First-principles data

## reaction WOCl4(g) + 3/2 chd(g) → W(s) + 4/3 C6H6(g) + CO(g) + 4 HCl(g), chd: 1,3-cyclohexadiene
RPBE//rev-vdW-DF2 results
remark: this method missed its lab check, putting depositions too far uphill
electronic reaction energy: 2.38 eV
reaction free energy with each gas at 1 bar (200 °C): -0.54 eV
reaction free energy with each gas at 1 bar (300 °C): -1.06 eV
reaction free energy with each gas at 1 bar (400 °C): -1.58 eV